Simulation summary

Q: What does r2SCAN+rVV10 give for cubic ZnS(100) deposited on Sr2TiO4(001)?
A: The work of separation is 1.15 J/m^2, the shortest interfacial contact distance is 1.92 angstrom and the interface dipole Δ is 2.67 eV.